amorphous InGaZnO4 (cooled at 270 K/ps), H atom (neighbours Zn at 1.63 Å (which has 3 O), Zn at 2.13 Å (3 O), In at 2.16 Å (5 O); nearest O at 2.63 and 2.78 Å) at an O vacancy holding one H (charge 0; as H on metal; the missing O was bonded to 1 In, 1 Ga and 2 Zn; nearest metals Zn at 1.7 Å, In at 2.1 Å, Ga at 2.3 Å, Zn at 2.4 Å and In at 3.4 Å) / LAK on r2SCAN geometries (remark: a learned potential made the glass; it may ionize in a larger cell; this form is never the stable one in HSE06) / atomic s spin population ρ$_{s}$ in the PAW sphere: 0.031 electrons
α-Al$_{2}$O$_{3}$, chlorine–vacancy complex (ClO–VAl), charge +1, spin 1/2, about C1 symmetry, nucleus: Al with 5 O at 1.77 to 2.05 Å and 1 Cl at 2.57 Å, 4.8 Å from the atom with the most spin / PBEsol on HSE06 geometries (remark: the ground state is unsure; the isotropic part lacks core polarization) / ²⁷Al isotropic hyperfine coupling constant: -3.75 MHz / ²⁷Al dipolar hyperfine coupling b (A$_{∥}$ = a$_{iso}$ + 2b): 0.67 MHz
single Ru dopant replacing a host atom 2.2 Å under the Ir(111) surface / RPBE on rescaled rev-vdW-DF2 geometries (remark: the same calculation in rev-vdW-DF2 missed its lab check on pure metals) / substitution energy of Ru for Ir relative to bulk Ru and bulk Ir: -0.29 eV / solute segregation energy (zero at the corresponding site 4.4 Å deep, negative where this site is more stable): -0.12 eV
[WO$_{2}$(HPO$_{4}$)(H$_{2}$PO$_{4}$)(OH)(H$_{2}$O)]²⁻ in aqueous solution, distorted octahedral, singlet, ligand bound by 2 phosphoryl O, protonated at phosphoryl O ×3; ligand, in any protonation state: phosphate / B3LYP-D4/C-PCM with no outer waters / O–H bond length of the H with the most positive partial charge: 0.973 Å / vibrational ZPE: 289.4 kJ/mol / coordination number of W: 6
decomposition of surface-bound SiI$_{3}$N(CH$_{3}$)$_{2}$ to surface-bound N(CH$_{3}$)$_{2}$ and SiI$_{3}$ on silicon-terminated tetragonal MoSi$_{2}$(112) / RPBE//rev-vdW-DF2 (remark: only an estimate, as no saddle converged; further bonds break past the saddle; the reactant is unbound in this method, so this means little) / activation energy from the adsorbed reactant: 0.56 eV
Cu2O(100) with 5.6 bridging OH per nm² (a model of copper's native oxide), reaction O-H* + MoOF4 → O-MoF4(OH)*, 1.43 nm² cell / HSE06-D3(BJ)//r2SCAN+rVV10 (remark: r2SCAN+rVV10 missed its lab check on barriers; its electronic state is in doubt) / E$_{TS}$ − E(separated reactants): -0.19 eV
interstitial O at the asymmetric 33.6° grain boundary (-2 -13 5)/(-3 -3 2) (Σ33) in bcc Mo, site ranked 3 of 90 from the most stable by a learned potential, 0.72 solute atoms per nm² / LAK + Landauer transport (remark: the same calculation in r2SCAN missed its lab check on pure metals' clean boundaries) / Δγ$_{GB}$ (specific resistance change from the clean GB): 0.056 fΩ m² / Sharvin-corrected specific resistance: 0.942 fΩ m² / average electron reflection coefficient, incident from the ($\bar{2}$ $\bar{1}$3 5) grain: 52.7 % / average electron reflection coefficient, incident from the ($\bar{3}$ $\bar{3}$ 2) grain: 52.3 % / areal Landauer conductance: 0.5571 ×10¹⁵ S/m²
gaseous Zr(OEt)2, name: diethoxozirconium / ωB97M-V//ωB97X-D3(BJ) (remark: a ground state's spin is unsure; spin-contaminated) / Zr(5s) character of the hole left by vertical ionisation: 56 % / Zr(4d) character of the hole left by vertical ionisation: 37 % / vacated-MO fraction outside the free atoms' occupied AO shells (vertical ionization): 5 % / RMS radius of the orbital vacated by vertical ionization: 1.8 Å
GaAs, titanium incorporated on the gallium sublattice (TiGa), total spin moment of 0 μB in the +1 charge state and 1 μB in the 0 charge state / DD-r2SCAN (remark: such values missed their lab check) / energy released on relaxing charge state +1 from the equilibrium geometry of charge state 0 to its own: 0.12 eV / Huang–Rhys factor for lattice relaxation after the charge-state change 0 → +1, evaluated in charge state +1: 5.4 / 1D effective phonon energy ħΩ, charge +1, +1/0 CCD: 21 meV / energy released on relaxing charge state 0 from the equilibrium geometry of charge state +1 to its own: 0.12 eV / Huang–Rhys factor for lattice relaxation after the charge-state change +1 → 0, evaluated in charge state 0: 5.4 / 1D effective phonon energy ħΩ, charge 0, +1/0 CCD: 21 meV
TiSi(111) (Pnma), outer planes as cut: Ti/Si/Si/Ti at depths of 0.0/0.6/1.0/1.6 Å, axes: 6.5 × 3.6 × 5.0 Å / r2SCAN+rVV10//rev-vdW-DF2 (remark: not checked against measurements) / work function Φ: 3.54 eV
amorphous SiO2 with 4.1 OH per nm², reaction O-H* + HfI4 → O-HfI3* + HI, 1.45 nm² cell, gas at 10 Pa / transition-state theory on ωB97M-V//r2SCAN+rVV10 (remark: r2SCAN+rVV10 missed its lab check on sticking probabilities; one patch of a glass that a learned potential made; the slab has a lower form) / log10 of the reverse rate constant in s⁻¹ at 250 °C: 10.0 / log10 of the reactive sticking probability at 250 °C: 0.0
single Br dopant replacing a host atom 3.0 Å under the Ru(10$\bar{1}$0) surface / r2SCAN+rVV10 on rescaled rev-vdW-DF2 geometries (remark: the same calculation in rev-vdW-DF2 missed its lab check on pure metals) / substitution energy ΔE$_{sub}$ (Br source: HBr gas minus 0.5 H$_{2}$, Ru sink: solid Ru): 4.65 eV / solute segregation energy (zero at the corresponding site 4.6 Å deep, negative where this site is more stable): -0.02 eV
Ag/TiN(100) (single adatom, bare surface) / r2SCAN+rVV10 (remark: this method missed its lab check on barriers; the program warned about an electronic state) / E$_{d}$ (hopping, easiest direction): 0.037 eV
diffusion of the Al self-interstitial along the metastable form of the coincidence interface of Al3Sc(111) with N-terminated wurtzite AlN(000-1), matched at 4:13 surface cells, rotated by 13.9°, AlN strained by 3.2% and 3.2% / GGA-PBEsol (remark: the same calculation in r2SCAN missed its lab check; an idealized interface; the clean interface may be only metastable) / segregation energy referenced to the identical defect in bulk Al$_{3}$Sc (negative values favor segregation): -3.19 eV
NiSi (Pnma), free-standing 0.67 nm thick (010) film, 4 atomic layers, with 3.5 H atoms/nm² adsorbed in an ordered layer on the top face, 300 K, current along [100] / PBEsol on rescaled r2SCAN geometries (remark: not checked against measurements) / G$_{ball}$/W: 4.32 G₀/nm / area-specific ballistic conductance G$_{bal}$/A: 0.502 ×10¹⁵ S/m² / ballistic G/A as a fraction of the bulk value: 0.768 / fraction of bulk conductivity at the same constant scattering time: 0.477 / ballistic conductance relative to the clean film along the same crystal direction: 0.729
bare (110) face of tungsten, reaction HfCl4 → HfCl3* + Cl* at a full inhibitor layer of benzenethiol (bound by PhSH → C6H5* + S* + ½ H2; 2.0 per nm²), supercell area of 1.48 nm² / r2SCAN+rVV10 / reacting Hf···Cl separation at the transition state: 3.38 Å / reacting Cl···W separation at the transition state: 2.44 Å